Computed values

- α-cristobalite SiO2(101) slab bearing 4.9 single silanols (≡Si-OH) per square nanometer of surface, band of the bend of OH bonded to La and Si (mixed with the Si-O stretch of OH bonded to La and Si; the 2nd highest in wavenumber of 3 such; one mode per cell) at the reacting site after the step La-O-H* + HfCl4 → La-O-HfCl3* + HCl (earlier: LaCp3 binds at O-H and loses Cp as CpH, then H2O replaces the grafted group's Cp with OH, releasing CpH (twice)), lateral cell size 1.6 nm²: r2SCAN+rVV10 (remark: such values missed their lab check in r2SCAN+rVV10; the product may have lower forms) harmonic vibrational wavenumber ν̃ 931 1/cm